First-principles data

According to non-SCC DFTB (tight binding), high quartz (SiO2) (+1.2% strain applied along the [1-100] axis) has a strain energy of 0.725 meV atom⁻¹ and a uniaxial stress σ (positive in tension) of 1.507 GPa. At the PET-OMAD-S (machine-learned potential) level, InGa3PAs3 (space group Pmm2) (+3% uniaxial strain along [010]) shows a strain energy of 5.582 meV atom⁻¹ and a uniaxial stress σ (positive in tension) of 2.523 GPa. According to Stillinger-Weber (force field), 8H-ZnS (-1.6% equibiaxial strain in (0001)) has a strain energy of 3.909 meV atom⁻¹ and a mean biaxial stress (tension positive) of -2.232 GPa. At the PET-OMat-S (machine-learned potential) level, Hf3SiO8 (space group Immm, #71) (-1.5% equibiaxial strain in (100)) shows a strain energy of 6.214 meV atom⁻¹ and a mean biaxial stress (tension positive) of -5.889 GPa. According to GGA-PBE, a sheet of Sn2ZnO3 (+2% biaxial strain in its plane) has a strain energy of 4.944 meV atom⁻¹ and an average in-plane stress σ2D (+ tensile, − compressive) of 1.085 N/m. At the PW91 level, ordered Si0.5Ge0.5 (space group Pmma, #51) (-2.4% equibiaxial strain in (100)) shows a strain energy of 14.36 meV atom⁻¹ and a mean biaxial stress (tension positive) of -4.451 GPa. At the vdW-DF-C09 level, In4Te2SeS (space group P3m1) (+0.75% biaxial strain in the (0001) plane) shows a strain energy of 0.687 meV atom⁻¹ and a mean biaxial stress (tension positive) of 0.431 GPa. At the GGA-PBEsol level, corundum-type In2O3 (-3% strain applied along the [0001] axis) shows a strain energy of 5.568 meV atom⁻¹ and a uniaxial stress σ (positive in tension) of -4.469 GPa. According to PET-OMat-S (machine-learned potential), NbAlPbLaO6 (space group F-43m, #216) (+2% equibiaxial strain in (111)) has a strain energy of 5.003 meV atom⁻¹ and a mean biaxial stress (tension positive) of 3.409 GPa. At the PET-OMat-S (machine-learned potential) level, Zn3CdMg2O6 (space group Pmmm, #47) (-0.8% equibiaxial strain in (001)) shows a strain energy of 1.230 meV atom⁻¹ and a mean biaxial stress (tension positive) of -2.319 GPa. According to MEAM (force field), Ni3Fe2Mn (space group Pmmm, #47) (-1.5% equibiaxial strain in (100)) has a strain energy of 5.359 meV atom⁻¹ and a mean biaxial stress (tension positive) of -5.035 GPa. According to SevenNet-0 (machine-learned potential), wilkmanite (Ni3Se4) (space group C2/m, #12) (+3% equibiaxial strain in (010)) has a strain energy of 5.905 meV atom⁻¹ and a mean biaxial stress (tension positive) of 1.752 GPa. At the GGA-PBEsol level, GaAl2As3 (space group P3m1) (+1.5% biaxial strain in the (0001) plane, other dimensions held) shows a strain energy of 5.486 meV atom⁻¹ and a mean biaxial stress (tension positive) of 2.489 GPa. According to MEAM (force field), α-Ti (+0.5% equibiaxial strain in (0001)) has a strain energy of 0.560 meV atom⁻¹ and a mean biaxial stress (tension positive) of 1.024 GPa. According to PET-OMAD-S (machine-learned potential), ordered Ga0.125Al0.875As (space group C2/m, #12) (under uniaxial strain of -2.25% in the [100] direction, other dimensions fixed) has a strain energy of 4.580 meV atom⁻¹ and a uniaxial stress σ (positive in tension) of -3.740 GPa. According to GGA-PBE, hexagonal CdSe (+0.75% equibiaxial strain in (0001)) has a strain energy of 0.812 meV atom⁻¹ and a mean biaxial stress (tension positive) of 0.572 GPa.